First-principles data

r²SCAN molecular dynamics gives the recoil ejection of SiF from the surface of Si(100)-(2×1), with one Cl on each dimer atom, then modified (Cl replaced by F: 0.8 per nm²) (kick along the outward normal to the group SiF as a whole, which has 3 Si-Si bonds to the surface and whose Si lies 1.95 Å below the highest atom, 1.18 nm² cell at 0 K, one trajectory after a recoil of 8.288 eV) a vertical displacement of SiF at 9.09 fs of 0.52 angstrom, a vertical displacement of SiF at 19.07 fs of 1.02 angstrom, a vertical displacement of SiF at 31.17 fs of 1.51 angstrom, a vertical displacement of SiF at 46.39 fs of 2.01 angstrom, a vertical displacement of SiF at 64.98 fs of 2.56 angstrom and a vertical displacement of SiF at 82.83 fs of 3.03 angstrom.